Formula & Case & Theory & Remark & Result \\
\hline
near-interface O vacancy in the nitrided SiO$_{2}$/4H-SiC system on the polar (0001) and (000-1) faces & 4.6 Å into the amorphous SiO2 from interface 1, the Si face, (0001), of 4H-SiC against nitrided SiO2, at a site bonded to 2 Si & TASK & one site in one model; one charge is only metastable; the same calculation in HSE06 missed its lab check & ε(+2/0) − E$_{VBM}$, 4H-SiC -0.37 eV; ε(+1/0) − E$_{VBM}$, 4H-SiC -0.83 eV; ε(0/-1) − E$_{VBM}$, 4H-SiC 3.95 eV \\
an O vacancy near the interface of Al2O3 on 4H-SiC(0001) & 2.2 Å into the amorphous Al2O3 from interface 2, the C face, (000-1), of 4H-SiC against Al2O3, at a site bonded to 3 Al & HSE06 & one site in one model; a metastable level; includes a wider rearrangement of the stack; not converged with the cell's size; a lower structure may be missing; this method missed its lab check & ε(+2/+1) − E$_{VBM}$, 4H-SiC 1.75 eV; +2/+1 transition level below the CBM of 4H-SiC 1.39 eV; Fermi level above the amorphous Al$_{2}$O$_{3}$ VBM at which charge states +2 and +1 have equal formation energy 4.00 eV; depth of the (+2/+1) defect level below the conduction band edge of amorphous Al$_{2}$O$_{3}$ 1.44 eV \\